crystal & space group & method & remark & formation energy per atom [eV per atom] \\
\hline
Zr2Zn3Ga & Pmm2 & DFT-HSE06 & - & -0.44 \\
CsRbLi2SnSe4 & P2 & PET-OMAD-S+D3(BJ) (machine-learned potential) & - & -1.04 \\
AgIn2S3I & Cm & WC & doubtful: it includes the strain energy of another functional's geometry & -0.48 \\
TiNiB & Cmcm & DFT-PBEsol & - & -0.74 \\
Ti2GaB6 & R-3m & DFT-r2SCAN & - & -0.51 \\
CsRbNa2BrCl3 & Cm & PET-MAD-S 1.6 (machine-learned potential) & - & -2.10 \\
BaCaTiSe4 & P4/nbm & r2SCAN+SOC & - & -1.81 \\
LiVOsSi & F-43m & DFT (LDA) & - & -0.47 \\
CdPb4Te5 & I4/mmm & rMS-RPBEl & - & -0.35 \\
ordered Cd0.8Mg0.2Se & R-3m & SevenNet-l3i5 (machine-learned potential) & - & -0.62 \\
Hf2ZnGa & Fm-3m & DFT-PBEsol & - & -0.27 \\
Cu2TeCl6 & R-3 & r2SCAN+D4 & - & -0.68 \\
Mg2Si2PSb3 & C2 & r2SCAN+D3(BJ) & - & -0.18 \\
Ta2PtPd & Cmmm & DFT-HSE06 & - & -0.57 \\
YCu2Si2 & I4/mmm & DFT (LDA) & - & -0.67 \\
TaHfSi2P2 & P4mm & vdW-DF-cx & doubtful: it includes the strain energy of another functional's geometry & -0.78 \\